Calculated properties

With PET-OMat-S (machine-learned potential), we obtain for Hg3S2Se (I-4m2) (remark: without LO-TO splitting) a highest Γ-point phonon frequency of 237 cm^-1.